With DFT-r2SCAN, we obtain for the point defect Sb_Mg in rutile magnesium difluoride a d_min(Sb–F), q = +3 of 1.89 Å, a Sb displacement from the ideal lattice site, charge state +3 of 0.00 Å, a d_min(Sb–F), q = +2 of 2.01 Å, a Sb displacement from the ideal lattice site, charge state +2 of 0.01 Å, a d_min(Sb–F), q = 0 of 2.18 Å and a Sb displacement from the ideal lattice site, charge state 0 of 0.03 Å.